When monoclinic Na2AgNpSe4 (P2/m, no. 10) is calculated with DFT (r2SCAN), the occupied Se 4p band centre relative to E_F is -2.22 eV.
We ran DFT (r2SCAN) on monoclinic La2ReOs2B5 (C2, no. 5) and found that its unscreened Drude plasma energy is 2.19 eV, its minimum unscreened plasma energy over polarizations is 1.63 eV, its position of the lowest plasmon resonance is 15.67 eV, its percentage of solar radiation absorbed by an opaque slab is 52 %, its T_lum (film thickness 10 nm) is 25 % and its hyperbolic bandwidth is 0.00 eV.
When Rh3Ge2 (P-3m1) is calculated with DFT (r2SCAN), the DOS at E_F is 0.27 per eV per atom.
When NiRh5 (Pmmm) is calculated with DFT (r2SCAN), the (ρλ)_max (worst transport axis) is 10.9 ×10⁻¹⁶ Ω m².